Calculated properties

Compound, Case, Method, Remark, Result
free-standing (-111) slab of monoclinic (P21/c) ZrO2 with 5 cation layers, "exchange of one O for 2 F on both faces, 1 per face per 44 Å² cell", r2SCAN+rVV10, not checked against measurements, "change from the bulk in the spacing between cation layers 1 and 2 (counted from the surface, mean of both faces) -0.6 %; change from the bulk in the spacing between cation layers 2 and 3 (counted from the surface, mean of both faces) 0.0 %"
a free-standing (001) film of 3 cation layers cut from polar orthorhombic (Pca21) Hf0.5Zr0.5O2, "polar axis c, Hf and Zr in alternate planes, with 2 H2O taken up on each face and 1 × (H⁺ taken off on the positive face and H⁺ added on the negative face) per 26 Å² cell", r2SCAN+rVV10, not checked against measurements, change from the bulk in the spacing between cation layers 1 and 2 (counted from the polarization's positive face) 0.2 %; change from the bulk in the spacing between cation layers 2 and 3 (counted from the polarization's positive face) -0.8 %
a free-standing (001) film of 2 cation layers cut from polar orthorhombic (Pca21) HfO2, "polar axis c, in-plane lattice relaxed, with areas as cut, bare, faces named by its polarization as cut", r2SCAN+rVV10, "this method missed its lab check; the film left that phase as it relaxed, and what it became depends on the search", change from the bulk in the spacing between cation layers 1 and 2 (counted from the polarization's positive face) -5.2 %